DFT results

Task: estimate the PBEsol ΔSCF on r²SCAN+rVV10 geometries result for a Br atom (in Br3Si; bonded to Si; one of 2 alike) of reacted SiBr4 (split into Br3Si (on Ni and Si) and Br (on Si)) on pristine (010) facet of Pnma NiSi (smallest lattice constant b) (0.89 nm⁻² coverage) (remark: not checked against measurements; the thin slab distorts; the surface is metastable, as it has a lower form; other products may be lower).
Answer: ΔBE(Br 3d5/2) vs. Br bonded to Si in SiBr4(g) (adsorbate-free surface work function Φ added) -2.15 eV

Task: estimate the RPBE on rescaled r²SCAN geometries result for cleavage through a sheet of interstitial H in the (111) plane of Al (Fm-3m) (14.52 H per nm² or 1 per primitive cell of the plane, neutral cell, cut between atomic planes 2.30 Å apart) (remark: not checked against measurements; the guests by themselves already part the crystal).
Answer: W_sep(with H) − W_sep(pure) per H atom for rigid cleavage 0.01 eV, peak cohesive stress in unrelaxed cleavage, approximated by the stress at r2SCAN's peak-stress opening 13.9 GPa and relative change in cohesive strength vs. the pure crystal (estimated at the r2SCAN peak-stress separation) 29.0 %

Task: estimate the PBE0-D3(BJ)//ωB97X-D3(BJ) result for the gas-phase dissociative ionization e⁻ + tBuCHO → (CH3)2CCHO⁺ + CH3 + 2 e⁻ (parent molecule: 2,2-dimethylpropanal).
Answer: thermochemical onset at 0 K 11.27 eV

Task: estimate the ωB97X-D3(BJ) result for gaseous TaF4(OtBu)⁻ (doublet, anion of: (tert-butoxo)tetrafluorotantalum).
Answer: smallest tantalum–fluorine internuclear separation (central atom to ligand) 1.933 angstrom, maximum Ta–F distance (central atom to ligand) 1.980 angstrom, d(Ta–O) 1.950 angstrom, θ_min(F–Ta–F) 85 degrees, largest F–Ta–F bond angle 158 degrees and smallest F–Ta–O valence angle 86 degrees

Q: What does r²SCAN on HSE06 geometries give for the complex formed by germanium substituting for silicon and a silicon monovacancy in beta-Si3N4 (charge -1, spin 1/2, about C1 symmetry, nucleus: N with 3 Si at 1.74 to 1.75 Å, 2.6 Å from the atom with the most spin) (remark: in a test radical the isotropic part was over 25% off the all-electron value)?
A: The isotropic hyperfine parameter A_iso of ¹⁴N is 13.1 MHz and the b(¹⁴N) in A∥ = a + 2b is 5.76 MHz.

Task: estimate the rev-vdW-DF2//r²SCAN+rVV10 result for the reaction Me* → CH2* + H* (ligand's decomposition on a metal; following CH4 → Me* + H) on Ru(0001) surface, no adsorbates or surface termination groups (1.01 nm² slab cell).
Answer: activation energy Ea 0.43 eV and reverse activation energy 0.59 eV

Task: estimate the r²SCAN+rVV10 result for h-BN-like bulk GaN (layers kept flat) with 33.3 cat.% Sc filling consecutive basal planes one at a time (relaxed lattice, Ga32Sc16N48 simulation cell).
Answer: effective coordination number around Sc 4.5, average first-shell bond length of Sc 2.084 angstrom, effective coordination number around Ga 4.6, average first-shell bond length of Ga 2.048 angstrom, effective coordination number around N 4.5 and average first-shell bond length of N 2.060 angstrom

Task: estimate the LAK on r²SCAN geometries result for an O atom (bonded to 2 In and 2 Ga; 3.51 Å from the defect) at interstitial H (charge -1; as a hydroxyl; nearest metals In at 2.4 Å, In at 2.7 Å, In at 2.7 Å, In at 2.8 Å and In at 3.0 Å) in amorphous In-Ga oxide (In:Ga = 1:2) (remark: such values missed their lab check; a learned potential made the glass; it may ionize in a larger cell; metals trap two of the electrons, and in HSE06 such forms are almost never as stable as charge +1; includes a lasting rearrangement of the glass).
Answer: electric quadrupole coupling constant C_Q of the O-17 nucleus 1.59 MHz